With r2SCAN+rVV10, we obtain for the reaction ethanedithiol → C2H5S2* + H* (by S-H scission, opening one of the surface's Si-N bonds; ethanedithiol = 1,2-ethanedithiol) on amorphous Si3N4 with 4.3 NH2 and 4.3 NH per nm² (1.16 nm² cell) (remark: its edge-sharing tetrahedra may be unusually reactive; one patch of a glass that a learned potential made; the slab has a lower form) a d(H–N) of the new bond in the product of 1.01 angstrom and a d(S–Si) of the new bond in the product of 2.17 angstrom.